DFT results

a shorted metal-ferroelectric-metal structure of Pca2_1 Hf0.5Zr0.5O2(111) with Ru(0001) as top and bottom electrodes (6 cation planes thick, ordered alloy, hcp Ru strained to fit the film, abrupt single-domain model, polarization relative to cubic fluorite, Pt replacing the metal in the top electrode's first plane, P pointing away from the top interface) was studied in TASK on r²SCAN+rVV10 geometries (remark: not checked against measurements), where its out-of-plane E-field in the film (negative if depolarizing) equals -2.3 MV/cm.
Within RPBE on r²SCAN+rVV10 geometries, (001)-oriented polar orthorhombic HfO2 (space group Pca2_1) between short-circuited titanium-terminated TiN(111) electrodes (8 cation planes thick, rock-salt TiN strained to fit the film, abrupt single-domain model, polarization counted from cubic fluorite, with 1/2 O removed and 1/2 F added for each outermost cation at its top interface, polarized away from the top interface) (remark: not checked against measurements) is found to have an out-of-plane E-field in the film (negative if depolarizing) of -0.1 MV/cm.
Within TASK on r²SCAN+rVV10 geometries, a shorted metal-ferroelectric-metal structure of Pca2_1 HfO2(001) with Mo(110) as top and bottom electrodes (8 cation planes thick, bcc Mo strained to fit the film, abrupt single-domain model, polarization counted from cubic fluorite, with 1 O added for each outermost cation at its top interface, polarized toward the top interface) (remark: not checked against measurements) is found to have an out-of-plane E-field in the film (negative if depolarizing) of 0.3 MV/cm.
Within TASK on r²SCAN+rVV10 geometries, a shorted capacitor of polar (Pca21) Hf0.5Zr0.5O2 (111) between Ir(111) electrodes (6 cation planes thick, ordered alloy, fcc Ir strained to fit the film, abrupt single-domain model, polarization counted from cubic fluorite, with 1 O removed for each outermost cation at its top interface, polarized toward the top interface) (remark: not checked against measurements) is found to have an out-of-plane E-field in the film (negative if depolarizing) of -5.5 MV/cm.
Within LDA on r²SCAN+rVV10 geometries, a shorted metal-ferroelectric-metal structure of Pca2_1 HfO2(111) with Ru(0001) as top and bottom electrodes (6 cation planes thick, hcp Ru strained to fit the film, abrupt single-domain model, polarization counted from cubic fluorite, with 1/2 O removed for each outermost cation at its top interface, polarized toward the top interface) (remark: not checked against measurements) is found to have an out-of-plane E-field in the film (negative if depolarizing) of -1.0 MV/cm.
a w-Al0.67Sc0.33N(0001) capacitor (Mo(110) electrodes, shorted, V = 0) (8 cation planes thick, ordered alloy with zigzag chains of the rarer cation, bcc Mo strained to fit the film, abrupt single-domain model, with Pt in place of the metal of the electrode's first plane at its top interface, polarized toward the top interface) was studied in TASK on r²SCAN+rVV10 geometries (remark: not checked against measurements; an electrode reconstructed), where its out-of-plane E-field in the film (negative if depolarizing) equals 3.7 MV/cm.
Within PBEsol on r²SCAN+rVV10 geometries, a shorted capacitor of polar (Pca21) Hf0.5Zr0.5O2 (111) between Pt(111) electrodes (6 cation planes thick, ordered alloy, fcc Pt strained to fit the film, abrupt single-domain model, polarization counted from cubic fluorite, with La in place of all the outermost cations and 1/2 O removed for each outermost cation at its top interface, polarized away from the top interface) (remark: not checked against measurements) is found to have an out-of-plane E-field in the film (negative if depolarizing) of -6.5 MV/cm.
Within r²SCAN+rVV10, a wurtzite Al0.86Sc0.14N(0001) capacitor with Ti(0001) electrodes under short-circuit boundary conditions (monodomain film with 8 cation planes, chemically ordered with the minority cation in zigzag chains, lattice mismatch taken up by straining the hcp Ti) (remark: not checked against measurements; an interface reacted) is found to have an out-of-plane E-field in the film (negative if depolarizing) of 6.4 MV/cm.
Within PBEsol on r²SCAN+rVV10 geometries, a shorted capacitor of tetragonal (P4mm) PbZr0.5Ti0.5O3 (001) between O-ended RuO2(101) electrodes (11 cation planes thick, ending in (Zr,Ti)O2, ordered alloy, rutile RuO2 strained to fit the film, abrupt single-domain model) (remark: not checked against measurements; the electrode is strained by up to 5.5%; an electrode reconstructed; sensitive to spin) is found to have an out-of-plane E-field in the film (negative if depolarizing) of -5.0 MV/cm.
Within TASK on r²SCAN+rVV10 geometries, a shorted capacitor of monoclinic (P21/c) HfO2 (001) between RuAl(110) electrodes (8 cation planes thick, clamped to the polar phase's lattice, twofold axis a along the polar phase's long axis, CsCl-type RuAl strained to fit the film, abrupt single-domain model) (remark: not checked against measurements) is found to have a through-thickness electric field in the film (absolute value) of 0.5 MV/cm.
(001)-oriented polar orthorhombic HfO2 (space group Pca2_1) between short-circuited carbon-terminated TaC(111) electrodes (8 cation planes thick, rock-salt TaC strained to fit the film, single domain, polarization counted from cubic fluorite) was studied in r²SCAN+rVV10 (remark: not checked against measurements; an electrode reconstructed; an interface reacted), where its out-of-plane E-field in the film (negative if depolarizing) equals 5.0 MV/cm.
(001)-oriented polar orthorhombic Hf0.5Zr0.5O2 (space group Pca2_1) between short-circuited titanium-terminated TiN(111) electrodes (8-cation-layer single-domain film, chemically ordered alloy, rock-salt TiN electrodes strained to match it, abrupt interfaces, polarization relative to cubic fluorite, N-enriched top interface (1/2 atom added per outermost cation), polarized toward the top electrode) was studied in RPBE on r²SCAN+rVV10 geometries (remark: not checked against measurements; a band edge is near the Fermi level in r2SCAN+rVV10, so carriers may spill into the film), where its out-of-plane E-field in the film (negative if depolarizing) equals -3.0 MV/cm.